At the GGA-PBEsol level, Ta3Mo3Pt2 in R32 shows a shear sound speed (polycrystalline) of 2.626 km/s and a θ_D from elastic constants of 346.9 K.